DFT results

Crystal & Case & Method & Remark & ¹⁷O NMR quadrupolar coupling parameter C_Q [MHz] & Quadrupole asymmetry parameter η \\
\hline
a-InGaZnO4 at a low density of 5.24 g/cm³ & O atom (bonded to 1 In and 2 Zn; 3.56 Å from the defect) at interstitial H (charge -1; as a hydroxyl; nearest metals Ga at 2.5 Å, Ga at 2.7 Å, In at 2.7 Å, Ga at 3.3 Å and Zn at 3.3 Å) & DFT-r2SCAN & such values missed their lab check; a learned potential made the glass; metals trap two of the electrons, and in HSE06 such forms are almost never as stable as charge +1; includes a lasting rearrangement of the glass & 3.86 & 0.84 \\